DFT results

Ta2MoFe [Fm-3m], (211) surface by r2SCAN → vacuum work function 3.99 eV
ZrMo2N4 [Cc], (31-1) surface by r2SCAN (remark: may be polar) → specific surface energy 2.56 J/m^2
Lu3Ge2Si2 [Immm] by r2SCAN → theoretical band gap 0.00 eV
Rh4ZnAl3 [Im-3m], spin-orbit: if heavy by phonons alone in r2SCAN, at 300 K → ρ_ph(300 K) from r2SCAN with any SOC correction 3.78 μΩ-cm, electron λ_mfp (300 K, r2SCAN, any SOC correction applied) 57.7 nm